alpha-AgGaO2 (R-3m), +0.75% biaxial strain in the (0001) plane by TPSSh → calculated band-gap energy 1.47 eV [experimental value: unstrained AgGaO2 (α, delafossite, R-3m): band gap 2.38 eV]
Mn6SiGeC2 (I-42m), +1% biaxial strain in the (001) plane by DFT-HSE06 (remark: doubtful: it relaxed to a cell whose proportions differ from the given one's by over 8%) → calculated band-gap energy 0.00 eV
uranium diarsenide (Pnma), +1.2% biaxial strain in the (100) plane by DFT-r2SCAN → calculated band-gap energy 0.00 eV [experimental value: unstrained UAs2 (P4/nmm): band gap 0 eV (a metal, no gap)]
tantalum(V) oxide (C2/m), +1.6% uniaxial strain along [001] by DFT-HSE06 → calculated band-gap energy 4.75 eV [experimental value: unstrained Ta2O5 (phase not stated): band gap 4.2 eV (300 K)]
C8H5IN4 (P-1), at 3 GPa by HSE06+D3(BJ) → calculated band-gap energy 3.31 eV
arsenic(V) chloride (C2/m), at 0.5 GPa by GW (G0W0@r²SCAN) → calculated band-gap energy 3.06 eV
Sb2Sc2Se3Te3 (R3m) by HSE06+D3(BJ) → calculated band-gap energy 0.73 eV
BaBF5 (Pmn2_1), +1.5% biaxial strain in the (001) plane, other dimensions held by DFT-r2SCAN → calculated band-gap energy 8.52 eV
TaMnNiRh (I-4m2), +0.75% uniaxial strain along [001] by DFT-PBEsol → calculated band-gap energy 0.00 eV
YCu2Sn2 (P4/nmm) by HSEsol → calculated band-gap energy 0.00 eV
C18H12N2Se2 (P-1) by HSE06+D3(BJ) → calculated band-gap energy 0.00 eV
Ca2GeS4 (P21/m), on the lattice of Sr2GeS4 by DFT (LDA) → calculated band-gap energy 1.89 eV
KAg3HgC6N6 (P312) by DFT-HSE06 → calculated band-gap energy 3.85 eV
Sn6Ge5Si (P3m1) by DFT (LDA) → calculated band-gap energy 0.00 eV
Li2HCl (R-3m), +2% biaxial strain in the (0001) plane by HSE06@PBE → calculated band-gap energy 5.03 eV
Ta3Cr4 (I4/mmm), on the lattice of Ta3Nb4 by DFT-r2SCAN → calculated band-gap energy 0.00 eV
Ir2Co2PtAl5 (C2/m) by PBEsol+DMFT → calculated band-gap energy 0.00 eV
NbCoAl5 (P4/mmm) by DFT-PBEsol → calculated band-gap energy 0.00 eV
CoCrCl6 (R-3) by HSE03 → calculated band-gap energy 0.00 eV
Ti3PtB4 (Pmmm) by PBEsol+DMFT → calculated band-gap energy 0.00 eV
Zn5In2O8 (I-4m2) by DFT-HSE06 → calculated band-gap energy 1.77 eV [experimental value: Zn5In2O8 (R-3m): optical gap 3.12 eV (film, optical absorption)]
K2NaLaF6 (P4/mbm) by DFT-r2SCAN → calculated band-gap energy 5.55 eV
Al5GaP5As (Pmm2), +4.5% shear strain between [001] and [010] by DFT (LDA) → calculated band-gap energy 1.10 eV
PbMgSSe (Cm) by DFT-HSE06 → calculated band-gap energy 1.26 eV